Calculated properties

## cubic MnAgAuZn in F$\bar{4}$3m, no. 216
DFT-r2SCAN results
plasma frequency: 7.77 eV
root-mean-square Fermi velocity: 10.2 ×10⁵ m/s
product of resistivity and mean free path: 8.92 ×10⁻¹⁶ Ω m²
transport spin polarisation: 36 %

## MoPd4Ag in Pmmm
DFT-r2SCAN results
single-crystal elastic constant C44: 95.5 GPa
single-crystal elastic constant C55: 39.6 GPa
single-crystal elastic constant C66: 102 GPa